tetragonal Sc₃Mn₂Ag [P4/mmm]; PBEsol+SOC; magnetization M: 0.5 μB per atom
Co4AuSn5 [P4/mmm]; SevenNet-l3i5 (machine-learned potential); minimum optical phonon frequency ω_min at the Γ point (imaginary modes negative): -38.11 cm^-1
hexagonal CaAuBi [P6₃mc], +3% biaxial strain in the (0001) plane, other dimensions held; PBEsol; average DOS within approximately ±0.2 eV of the Fermi level: 0.176 states/eV per atom; energy relative to the unstrained structure: 21.61 meV/atom; ⟨σ∥⟩ (tension positive): 4.209 GPa
monoclinic C₆H₄S₄ [P2₁/c]; r²SCAN+D3(BJ); distance from sulfur to the closest atom in its first coordination shell: 1.736 Å; longest S bond length in the first coordination shell: 1.755 Å
trigonal NbW₂MoSe₈ [P3m1]; HSE06; calculated VBM–CBM gap: 0.0 eV
NpOSe [P4/nmm], +2.4% uniaxial strain along [100]; TASK; magnetization M: 1.0 μB per atom
triclinic HfTi₇O₁₆ [P1], +2% uniaxial strain along [001]; r2SCAN; longest Ti bond length in the first coordination shell: 2.116 Å; mean ε_trans: -0.744 %
orthorhombic VNi₃Se₄ [Ima2]; r2SCAN (remark: doubtful); calculated density: 5.846 g/cc; avg. NN distance rNN: 2.334 Å; a: 7.544 Å; unit-cell parameter b: 7.691 Å; lattice constant c: 10.63 Å
Co2Pd3Fe [Pmm2], -1% uniaxial strain along [001]; PBEsol (remark: doubtful); longest Co bond length in the first coordination shell: 2.849 Å
monoclinic CuGaTe₂ [Pm]; LDA (remark: doubtful: it includes the strain energy of another functional's geometry); formation energy from the elements: -0.1 eV atom⁻¹ [experiment: CuGaTe2 (I-42d): formation enthalpy = -168.2 kJ/mol]
rhombohedral Na₂AgTlF₆ [R3], at 2.5 GPa; HSE06; mean atomic volume: 15 Å3/atom
tetragonal Nb₂MoRu₄Ag [P4/mmm], -3% biaxial strain in the (001) plane, other dimensions held; MACE-MPA-0 (machine-learned potential) (remark: doubtful: it relaxed to a cell whose proportions differ from the given one's by over 8%); energy relative to the unstrained structure: 48.64 meV/atom; ⟨σ∥⟩ (tension positive): -17.95 GPa